Computed values

Task: estimate the LAK on r2SCAN geometries result for an O atom (bonded to 2 Ga and 1 Zn; 3.44 Å from the defect) at interstitial H (charge -1; as H on metal; nearest metals Ga at 1.6 Å, Ga at 2.7 Å, Zn at 2.8 Å, Zn at 3.0 Å and Ga at 3.0 Å) in gallium zinc oxide (amorphous, 2 Ga per 1 Zn) (remark: such values missed their lab check; a learned potential made the glass; usually not the lowest form at this charge; includes a lasting rearrangement of the glass).
Answer: oxygen-17 quadrupolar coupling C_Q 5.17 MHz

Q: What does rev-vdW-DF2 give for an ordered monolayer of the phosphonic acid C8H19O3P (R-PO(OH)2 → RPO3* + H2, R = octyl) on clean iridium (111) surface (5.24 molecules per nm², 1 per cell)?
A: The number of gauche defects in the tails is 0 per cell, the average number of bonds between adsorbate and surface, N_b is 3 per molecule and the bond length ⟨r(O_mol–Ir_surf)⟩ is 2.06 Å.

Q: What does PBEsol give for diffusion of the pair of substitutional Co and a vacancy on Rh sites in bulk CsCl-type RhAl (remark: not checked against measurements)?
A: The E_m is 3.63 eV.

Q: What does DD-RSH-CAM give for Pt replacing Sb in stibnite Sb2S3 (on the 4c site with 5 S neighbours at a mean 2.70 Å) (remark: this charge state isn't settled)?
A: The d_NN(Pt–S) at q = -1 is 2.36 Å, the Pt dopant offset from the lattice site at q = -1 is 0.19 Å, the d_NN(Pt–S) at q = -3 is 2.25 Å and the Pt dopant offset from the lattice site at q = -3 is 1.41 Å.

Q: What does r2SCAN+rVV10 give for SiH(NMe2)3 adsorbed on Si0.5Ge0.5(100)-(2×1), with one Cl on each dimer atom (coverage 0.82 per nm², intact) (remark: the gap nearly closes, so it's sensitive to the cell and method; one random arrangement of the alloy)?
A: The shortest non-bonded adsorbate H to surface Cl distance is 2.78 Å.

Q: What does r2SCAN+rVV10 give for AlN(10-10):OH,H (one OH per top Al, one H per top N) + 6.5 HCl nm⁻² (0.93 nm² cell) (remark: a rebuilt layer, which a real surface needn't reach; the starting surface has a lower form)?
A: The VBM of the upper half of the slab vs. vacuum is -5.59 eV and the E_LUMO − E_vac for the upper half of the slab is -1.19 eV.

Q: What does ωB97M-V/SMD//B3LYP-D4 give for the aqueous cleavage of the Si-N bond of Si(NH2)2(OH)-NHSiH3 (a cluster model of silicon nitride) by HF2⁻ (6 further explicit waters, etchant at 1 mol/L, associative path) (remark: this method missed its lab check)?
A: The ΔE_el(separated reactants → reactant complex) is -55.5 kJ/mol, the electronic energy of the first transition state (Si-F bond formation) relative to the separated reactants is -48.4 kJ/mol, the first-intermediate (adduct) electronic energy relative to the free reactants is -106.8 kJ/mol, the TS2 electronic energy (3 × H transfer, vs. free reactants) is -23.8 kJ/mol, the electronic energy change on forming the second intermediate (an adduct) from the isolated reactants is -60.6 kJ/mol and the electronic energy change from the separated reactants to transition state 3 (Si-N bond dissociation) is -50.8 kJ/mol.

Task: estimate the r2SCAN+rVV10//rev-vdW-DF2 result for SiH3SiHSiH3 adsorbed on Ru/Si-terminated CsCl-type RuSi(110) precovered with 3.1 PF3 per nm² (0.97 nm² cell) (remark: the same calculation in rev-vdW-DF2 missed its lab check on clean surfaces; an adsorbate has partly split; an adsorbed state may be short-lived).
Answer: ΔE_form (ref. SiH4(g) and H2(g)) -2.25 eV

Task: estimate the r2SCAN result for a Zn atom (bonded to 5 O; 3.85 Å from the defect) at an O vacancy holding two H (charge +2; as one H on metal and a hydroxyl; the missing O was bonded to 4 In; nearest metals In at 1.9 Å, In at 2.0 Å, In at 2.4 Å, In at 2.6 Å and In at 3.3 Å) in amorphous In-Zn oxide (In:Zn = 2:1) (remark: not checked against measurements; a learned potential made the glass; includes a lasting rearrangement of the glass; without the cell's charged background, about 0.2 eV higher per unit of positive charge; with the core hole its sign may differ).
Answer: Zn 1s binding energy shift in the initial-state approximation, relative to the Zn mean in the pristine film -0.35 eV and Zn 1s binding energy shift in the initial-state approximation, relative to the same atom without the defect 0.22 eV

Task: estimate the RPBE + defect scattering theory result for a defect pair of a C interstitial and a Sc vacancy in Al3Sc (#221) (remark: not checked against measurements; probably only metastable against splitting into two defects).
Answer: dilute-limit defect resistivity per at.% 21.6 μΩ cm per at.%

Task: estimate the r2SCAN+rVV10 result for cubic rocksalt (B1) Al0.67Sc0.33N with calcium and titanium substituting 2.08% and 2.08% of the cations, respectively (stress-free, one quasi-random Al30Sc16TiCaN48 cell).
Answer: effective coordination number of Al 5.8, d_mean(Al), bond length 2.074 Å, effective coordination number of Sc 5.9, d_mean(Sc), bond length 2.167 Å, effective coordination number of Ca 5.9 and d_mean(Ca), bond length 2.241 Å

Q: What does LAK + Landauer transport give for Mg at the [1-10]-tilt Σ3 (111) symmetric grain boundary in bcc W (substituting for W, 2.87 solute atoms per nm²) (remark: the same calculation in r2SCAN missed its lab check on pure metals' clean boundaries; the functionals differ widely on the added resistance; may not be converged)?
A: The solute-induced increase in specific grain boundary resistance is 0.21 fΩ m², the RA is 1.89 fΩ m², the average probability of electron reflection is 58.2 % and the Landauer conductance divided by cross-sectional area is 0.3083 ×10¹⁵ S/m².

Task: estimate the r2SCAN on HSE06 geometries result for Nb on Hf's site next to Zr on Hf's site in monoclinic HfO2 (P21/c) (charge -1, spin 1, about C1 symmetry, nucleus: Nb with 7 O at 2.11 to 2.28 Å, part of the defect and with the most spin) (remark: not checked against measurements).
Answer: ⁹³Nb quadrupole coupling constant e²Qq/h 42.3 MHz

Q: What does r2SCAN+rVV10 give for a Ga dangling bond (backed by three N) near the interface of SiO2 on the polar faces of GaN (0.7 Å into the GaN from interface 1, the Ga face, (0001), of GaN against SiO2, total charge 0, reaction: Ga• + H2 → Ga-H + H) (remark: one path at one site in one model; not checked against measurements)?
A: The reaction energy from isolated reactants to isolated products is 1.25 eV.

Task: estimate the r2SCAN-D4//ωB97X-D3(BJ) result for the reactant complex of the gas-phase protolysis IrCl3 + HCOOH → Ir(HCOO)Cl2 + HCl (triplet) (remark: not checked against measurements; strong spin-orbit coupling is left out).
Answer: enthalpy relative to the separated reactants at 298 K -113.6 kJ/mol

Q: What does RPBE give for diffusion of the pair of substitutional Ti and a vacancy on Si sites along the (211) twin boundary in C11b WSi2 (remark: not checked against measurements)?
A: The energy barrier to migration along [1-20] is 2.76 eV, the energy barrier to migration along [21-5] is 3.15 eV and the minimum migration barrier over directions, relative to the bulk value is 1.58 eV.

Task: estimate the r2SCAN+rVV10 result for a single W adatom on Ir-substituted Ta(110) (Ir in 1/4 of the top layer) (remark: the added element's arrangement is assumed).
Answer: shortest distance to an Ir atom at the most stable adsorption site 2.43 Å, adsorption height at the most stable site, measured from the clean surface's topmost atom 1.32 Å, atoms-in-molecules (AIM) charge at the lowest-energy site -0.38 e and absolute Hirshfeld spin moment of the adatom at its most stable site 0.00 Bohr magnetons

Q: What does HSE06 give for a defect pair of Ca replacing Al and Cl replacing O in alpha-Al2O3 (#167) (charge +2, spin 1, about C1 symmetry, nucleus: O with 3 Al at 1.85 to 1.93 Å, 1 Ca at 2.09 Å and 1 O at 2.11 Å, 2.11 Å from the atom with the most spin)?
A: The site-projected net spin of p character (PAW sphere) is 0.309 electrons.

Q: What does binary-encounter-Bethe (BEB) theory on Hartree-Fock orbitals with an ωB97M-V threshold give for gaseous LaEt2(NH2) (name: amidodiethyllanthanum) (remark: not checked against measurements)?
A: The maximum total EI cross section is 20.3 Å² and the electron energy at the ionization cross section maximum is 70 eV.

Task: estimate the BEEF-vdW on rescaled rev-vdW-DF2 geometries result for Si-terminated ZrSi2(021) with one Zr atom 4.6 Å below the surface replaced by As (axes c < a < b) (remark: the same calculation in rev-vdW-DF2 missed its lab check on pure metals; metastable, as a structure with a displaced host atom lies lower).
Answer: ΔE_sub (As from AsH3(g) − 3/2 H2(g), Zr to Zr(s)) 3.62 eV

Q: What does ωB97M-V/C-PCM//B3LYP-D4 give for W–O bond cleavage in WO2(OH)-OWO2OH (a cluster model of WO3) by F⁻ in aqueous solution (3 further explicit waters, etchant at 1 mol/L, a path on which the metal first binds the new group) (remark: this method missed its lab check; the change with temperature is unreliable; rough, as its top isn't a saddle; the metal has fewer neighbors than in many solids, so may react far more easily than its film; the metal may hold too few waters; ωB97M-V's barriers on metals are below measured ones; forms with a further bridge, which can be much lower, were left out)?
A: The lg(k/s⁻¹) per bond from Eyring theory at 80 °C and c(etchant) = 1 mol/L is 8.9.

Task: estimate the transition-state theory with Eckart tunneling on CCSD(T)//ωB97X-D3(BJ) result for the gas-phase addition of HI to OsO4 to form OsO3(OH)I (remark: not checked against measurements; may be far slower at low pressure; its basis overbinds saddles with such heavy atoms, so the barrier is probably too low).
Answer: log10(k_∞/cm³ molecule⁻¹ s⁻¹) at 100 °C -24.2, log10(k_∞/cm³ molecule⁻¹ s⁻¹) at 200 °C -21.7, log10(k_∞/cm³ molecule⁻¹ s⁻¹) at 300 °C -20.1 and log10(k_∞/cm³ molecule⁻¹ s⁻¹) at 400 °C -18.9

Q: What does r2SCAN give for a defect pair of Ca replacing Zr and N replacing O in monoclinic ZrO2 (#14) (charge +3, at a 3-fold site of O, C1 symmetry, local vibrational mode: the 3rd highest of 3) (remark: its lab check passed, but had no case like this; the structure may be metastable in r2SCAN)?
A: The isotopic shift in harmonic frequency on replacing the defect's ¹⁴N with ¹⁵N is -4.3 cm⁻¹.

Task: estimate the ωB97X-D3(BJ) result for the entrance-channel complex of the gas-phase Ga(C2H5)3 + Cl → Ga(C2H4)(C2H5)2 + HCl abstraction (doublet).
Answer: C-H internuclear distance for the bond broken in going from reactants to products 1.10 Å, Mayer bond order for the carbon–hydrogen bond that undergoes cleavage in the reaction 0.97, Cl-H internuclear distance for the bond formed in going from reactants to products 3.19 Å and Mayer bond order of the Cl–H bond formed in the reaction 0.00

Task: estimate the HISS result for the P–vacancy pair in diamond-cubic Ge (net spin 1 μB at charge 0 and 0 μB at charge -1) (remark: the spin is unsure; a lower electronic state was found; from an extrapolated curve; such barriers missed their lab check, and real ones can be far lower).
Answer: classical barrier for hole capture at charge state -1 (configuration-coordinate diagram) 0.08 eV

Q: What does RPBE on r2SCAN geometries give for migration of the Zn interstitial in Mo3Si (#223) (remark: not checked against measurements)?
A: The barrier to long-range 3D migration is 1.08 eV and the solution energy at the highest saddle point, relative to bulk Zn is 6.84 eV.

Task: estimate the r2SCAN+rVV10 with HSE06 band edges result for Cu on Zn's site in MgZnSe2 (P-4m2) (an ordered alloy) (remark: this method missed its lab check on levels).
Answer: ZPL (e⁻ capture at q = 0) 1.81 eV, reorganisation energy λ for electron capture by a centre of charge 0 0.20 eV, mean energy of the phonons coupled to electron capture by a center of charge 0 31 meV, lower-bound Huang-Rhys factor for capture of an electron by the defect with charge 0 6.3, classical CC-diagram barrier to nonradiative electron trapping by a defect of charge 0 3.26 eV and emission linewidth at 300 K for electron capture by the 0 charge state 0.25 eV

Task: estimate the PBEsol result for migration of the vanadium interstitial in Si2N2O (#36) (path: the lowest for long-range travel along one line, charge +2) (remark: a rival form or path lies close; not checked against measurements).
Answer: activation volume for migration (positive when the barrier increases with pressure) 8.1 Å^3

Task: estimate the optB88-vdW//rev-vdW-DF2 result for SiH3Cl* dissociation to SiH3* + Cl* on the Co/Si termination of CoSi(100), EtCp-precovered at 1.9 nm⁻² (1.56 nm² cell) (remark: the same calculation in rev-vdW-DF2 missed its lab check on clean surfaces' barriers).
Answer: reverse reaction barrier with respect to separately adsorbed products 0.53 eV and E_TS − E(gas-phase reactant) -1.25 eV

Task: estimate the RPBE//rev-vdW-DF2 result for SiBrCl3(ads) → SiCl3(ads) + Br(ads) on HfSi(210) (Si termination, b < c < a setting) (remark: not checked against measurements).
Answer: ΔE of reaction with adsorbates at infinite separation -1.84 eV

Task: estimate the r2SCAN result for a defect pair of a C substitutional and a Te substitutional in diamond cubic Si (#227) (net spin 1 μB at charge +1 and 0 μB at charge 0).
Answer: ΔQ (+1/0) 0.80 amu^½ Å and maximum atomic displacement between charge states +1 and 0 0.08 Å

Task: estimate the r2SCAN+rVV10 result for a C atom (in C4H10Ga; bonded to 3 H and C; C-C 1.53 Å) of the adsorbed product of the step O-H* + GaEt3 → O-GaEt2* + C2H6 on hydroxylated β-Ga2O3(010), with 5.8 terminal OH and 5.8 bridging OH per nm² (coverage 0.73 per nm²) (remark: the product may have lower forms).
Answer: shortest C–H bond length 1.09 Å, max. C-H bond distance 1.10 Å and height z (z = 0 at the top heavy atom of the adsorbate-free surface) 1.3 Å